When the etch step *Zn + *OH + HF(g) → *Zn-F + H2O(g) (HF turning OH into H2O, with its F going to Zn) on amorphous InGaZnO4 with an OH coverage of 6.9 nm⁻² (surface unit cell of 1.16 nm²) is calculated with RPBE//r2SCAN+rVV10 (remark: not checked against measurements; one patch of a glass that a learned potential made; the saddle covers only part of the step; the surface is metastable, as it has a lower form), the activation barrier relative to the adsorbed state is 0.06 eV, the ETS relative to the separated reactants is -0.60 eV and the reverse barrier from the adsorbed products is 0.05 eV.

We ran RPBE//r2SCAN+rVV10 on the reaction O-AlMe2* + glycol → O-AlMe(OCH2CH2OH)* + CH4 (co-reactant's ligand exchange; following O-H* + AlMe3 → O-AlMe2* + CH4; the grafted Al is bonded to one O and one OH of the surface) on α-cristobalite SiO2(101) with 4.9 single silanols per nm² (1.63 nm² cell) (remark: r2SCAN+rVV10 missed its lab check on barriers) and found that its energy barrier relative to the adsorbed reactants is 0.96 eV, its energy of the transition state with respect to the infinitely separated reactants is 0.30 eV and its reverse barrier from the adsorbed products is 1.30 eV.

We ran rev-vdW-DF2//r2SCAN+rVV10 on the reaction Ga(CH3)3(g) + H* → Ga(CH3)2* + CH4(g) (exchange with a surface group; the two bonds swap partners) at a surface Ge atom next to Ge on H-covered Si(001)-2×1 (2.36 nm² cell) (remark: not checked against measurements) and found that its energy barrier relative to the adsorbed reactants is 0.80 eV, its energy of the transition state with respect to the infinitely separated reactants is 0.37 eV, its reverse barrier from the adsorbed products is 1.68 eV and its effective barrier with desorption included (largest climb from any state to a later one along the reaction path) is 0.80 eV.

We ran HSE06-D3(BJ)//r2SCAN+rVV10 with a ωB97M-V cluster correction on the reaction Si(SiH3)4(g) → Si(SiH3)3* + SiH3* (dissociative adsorption) at the two atoms of one dimer (bare Si and bare Si) on 2×1-reconstructed Si(001) with all other surface sites terminated by H (2.36 nm² surface cell) (remark: r2SCAN+rVV10 missed its lab check on barriers) and found that its energy barrier relative to the adsorbed reactants is 0.85 eV, its energy of the transition state with respect to the infinitely separated reactants is 0.06 eV, its barrier ΔE‡ to the back reaction is 3.17 eV and its overall activation energy (maximum energy increase from any state to any later state) is 0.85 eV.

We ran r2SCAN on r2SCAN+rVV10 geometries on the reaction Si-O + HBr → Si-Br + H-O of one molecule with one Si-O bond in a-MgSiO3 (for cleavage of an individual 1.64 Å Si–O bond chosen for a low-lying transition state, target Si bearing 4 O, departing O shared by 2 Si and 1 Mg at 124° and 130° to that bond) (remark: barely checked against measurements; a learned potential made the glass; other bonds change too; probably about 0.2 eV too low, to judge by coupled cluster on molecules; the search is unsure in glasses with a metal; includes the molecule's move from another atom, where it may react more easily) and found that its barrier to reaction from the molecule's energetically most favourable state beside the bond is 0.99 eV.

When the reaction N-H* + Pt(MeCp)Me3 → N-Pt(MeCp)Me2* + CH4 (first ligand exchange) on β-Si3N4(0001) functionalized with 6.0 NH2 and 6.0 NH per square nanometer (1.50 nm² surface cell) is calculated with HSE06-D3(BJ)//r2SCAN+rVV10 (remark: r2SCAN+rVV10 missed its lab check on barriers), the energy barrier relative to the adsorbed reactants is 2.13 eV, the energy of the transition state with respect to the infinitely separated reactants is 1.43 eV, the reverse barrier from the adsorbed products is 1.26 eV and the effective barrier with desorption included (largest climb from any state to a later one along the reaction path) is 2.13 eV.

We ran HSE06-D3(BJ)//r2SCAN+rVV10 with a ωB97M-V cluster correction on the etch step (*Ge)GeBr3 + H2O(g) → *GeH + GeBr3(OH)(g) (H2O breaking the last Ge-Ge back bond) on Ge(111), with one H on each top Ge atom (1.25 nm² cell) (remark: r2SCAN+rVV10 missed its lab check on barriers; a barrierless path may exist; a lower path may exist; its electronic state is in doubt) and found that its activation barrier relative to the adsorbed reactants is 2.58 eV, its ETS (relative to separated reactants) is 2.36 eV, its reverse barrier from the adsorbed products is 1.88 eV and its effective barrier (largest energy rise from an earlier to a later state along the pathway, including desorption) is 2.58 eV.

We ran ωB97M-V//r2SCAN+rVV10 on the etch step Cl2(g) → Cl (on 1 Hf and 1 O) + Cl (on 2 Hf), with the surface's Hf-O formed, and Hf-O parted (Cl2 breaking its Cl-Cl bond) on clean (001) facet of m-HfO2 (surface unit cell of 1.06 nm²) (remark: not checked against measurements; a barrierless path may exist; a higher saddle may lie on the way; the saddle covers only a later part of the step; the saddle may be that of another motion; the surface is metastable, as it has a lower form) and found that its energy barrier from the start of the reaction path is -0.15 eV, its ETS relative to the separated reactants is -1.43 eV and its overall energy barrier (largest energy rise from any state to any later state) is 0.00 eV.

We ran r2SCAN+rVV10 on the ligand transfer Cl* + BBr3 → Br* + BClBr2, which hands Br to a top Cu atom (originally bonded to 3 Cl) on CuCl(110) (surface unit cell of 1.60 nm²) (remark: this method missed its lab check on barriers; the whole slab distorted, so it may not be the real surface) and found that its activation barrier relative to the adsorbed state is 0.51 eV, its ETS relative to the separated reactants is -0.11 eV and its Ea,reverse relative to an intermediate is 0.14 eV.

We ran ωB97M-V//r2SCAN+rVV10 on the ligand transfer F* + Zn(CH3)2 → CH3* + ZnF(CH3), which hands CH3 to a top Al atom (originally bonded to 5 F) on α-AlF3(01-12) at its fivefold site (1.92 nm² cell) (remark: r2SCAN+rVV10 missed its lab check on barriers; no saddle was found) and found that its activation barrier relative to the adsorbed state is 2.75 eV.

When the reaction Si-Si + HCl → Si-Cl + H-Si of one molecule with one Si-Si bond in hydrogenated amorphous silicon, with 10% H (modelled as H12Si108) (at one 2.29 Å bond picked as typical, with the attacked Si bonded to 1 H and 3 Si, and the leaving Si to 4 Si at angles of 103°, 113° and 123° to the bond) is calculated with rev-vdW-DF2 on r2SCAN+rVV10 geometries (remark: barely checked against measurements; a learned potential made the glass; probably about 0.2 eV too low, to judge by coupled cluster on molecules; the attacked bond doesn't fully break), the barrier to reaction from the molecule's energetically most favourable state beside the bond is 0.09 eV.

When the reaction SiHMe3 → SiMe3* + H* (dissociative adsorption) on uncovered Co(0001) surface (surface cell area 0.84 nm²) is calculated with r2SCAN+rVV10 (remark: this method missed its lab check on barriers; no saddle was found), the energy barrier measured from the start of the path is 0.00 eV.

When the etch step *GaBr + Br2(g) → *GaBr-Br + Br (on 1 As), where Br is shared with Ga (Br2 splitting its Br-Br bond; once the site has reacted with 1 Br2) on pristine GaAs(110) (1.35 nm² supercell) is calculated with HSE06-D3(BJ)//r2SCAN+rVV10 (remark: not checked against measurements; a barrierless path may exist; a higher saddle may lie on the way; a lower path may exist; the molecule first splits at other atoms; the saddle covers only a later part of the step), the activation energy Ea referenced to the path's starting point is 0.85 eV and the ETS (relative to separated reactants) is -1.54 eV.

We ran RPBE//r2SCAN+rVV10 on the reaction AsH2C(CH3)3(g) + CH3* → AsHC(CH3)3* + CH4(g) (exchange with a surface group; the molecule's H atom bonds to the surface group's C atom, and the rest of the molecule stays on the surface) at a surface Ga atom on GaP(110) slab, otherwise clean (H adsorbed on a neighboring P atom, simulation cell of 1.25 nm²) (remark: not checked against measurements) and found that its energy barrier relative to the adsorbed reactants is 1.74 eV, its energy of the transition state with respect to the infinitely separated reactants is 1.64 eV and its reverse barrier from the adsorbed products is 1.76 eV.

When the etch step *RuF3 + *F → RuF4(g) (the Ru is an adatom, and takes F from the terrace) on (110) RuAl with 1.0 F nm⁻² on its terrace (surface unit cell of 1.00 nm²) is calculated with RPBE//r2SCAN+rVV10 (remark: not checked against measurements; a higher saddle may lie on the way; its electronic state is in doubt; r2SCAN+rVV10's magnetism here may be an artefact), the activation energy Ea is 1.04 eV and the reverse barrier from the adsorbed products is 0.13 eV.

We ran RPBE//r2SCAN+rVV10 on the etch step (*C)2(*CH)CH → the surface without it + CH2(g) (CH2 leaving, with its neighbour's H) on H-terminated diamond(100)-(2×1) with one H per dimer atom (surface unit cell of 1.01 nm²) (remark: r2SCAN+rVV10 missed its lab check on barriers; a spin crossing wasn't calculated; for the first to leave a perfect terrace; its electronic state is in doubt; no saddle was found; other bonds change too) and found that its activation energy Ea is 9.73 eV.

We ran ωB97M-V//r2SCAN+rVV10 on the reaction O-H* + WF6 → O-WF5* + HF (first ligand exchange) on wurtzite ZnO(10-10), hydroxylated with 3.0 nm⁻² terminal OH, 3.0 nm⁻² bridging OH and 3.0 nm⁻² H2O (surface cell area 1.34 nm²) (remark: r2SCAN+rVV10 missed its lab check on barriers; other bonds change too) and found that its activation barrier relative to the adsorbed state is 1.29 eV, its TS energy vs. separated reactants is -0.67 eV, its reverse barrier from the adsorbed products is 0.67 eV and its overall reaction barrier, maximum energy rise from any state to a subsequent state, including product desorption is 1.29 eV.

We ran r2SCAN on r2SCAN+rVV10 geometries on the reaction In-O + NH3 → In-NH2 + H-O of one molecule with one In-O bond in amorphous In2O3 (at one 2.24 Å bond picked as typical, with the attacked In bonded to 6 O, and the leaving O to 4 In at angles of 99°, 100° and 103° to the bond) (remark: barely checked against measurements; a learned potential made the glass; other bonds change too; probably about 0.2 eV too low, to judge by coupled cluster on molecules; the search is unsure in glasses with a metal; includes the molecule's move from another atom, where it may react more easily; the attacked bond doesn't fully break) and found that its barrier to reaction from the molecule's energetically most favourable state beside the bond is 0.91 eV.

When the ligand transfer F* + CH3COOH → CH3COO* + HF, which hands CH3COO to a top Hf atom (originally bonded to 6 F) on HfF4(100) (1.52 nm² cell) is calculated with rev-vdW-DF2//r2SCAN+rVV10 (remark: r2SCAN+rVV10 missed its lab check on barriers), the activation barrier relative to the adsorbed state is 1.13 eV, the ETS relative to the separated reactants is -0.48 eV and the reverse barrier from the adsorbed products is 0.23 eV.

When the reaction Si-O + NH3 → Si-NH2 + H-O of one molecule with one Si-O bond in amorphous ZrSiO4 (at one 1.68 Å bond picked as typical, with the attacked Si bonded to 4 O, and the leaving O to 2 Si and 1 Zr at angles of 87° and 123° to the bond) is calculated with r2SCAN+rVV10 (remark: barely checked against measurements; a learned potential made the glass; other bonds change too; probably about 0.2 eV too low, to judge by coupled cluster on molecules; the search is unsure in glasses with a metal; the highest of 3 saddles; includes the molecule's move from another atom, where it may react more easily; a higher saddle may lie on the way), the barrier to reaction from the molecule's energetically most favourable state beside the bond is 2.47 eV.

We ran RPBE//r2SCAN+rVV10 on the etch step *OH + *OH → *O + H2O(g) (H2O forming from OH and a neighbouring OH; once the site has reacted with 2 HBr) on clean (001) facet of m-WO3 (surface unit cell of 1.08 nm²) (remark: not checked against measurements; the initial surface may have a lower form) and found that its activation energy Ea is 0.95 eV and its reverse barrier from the adsorbed products is 1.22 eV.